Calculated properties

Calculations on ZnAlSbTe (space group R3m, #160) with DD-r²SCANH with spin-orbit coupling yield a computed band gap of 1.99 eV.

With r2SCAN meta-GGA, we obtain for a (001)-oriented surface of Zr3Ir (space group I-42m, #121) a surface energy of 1.80 J/m2.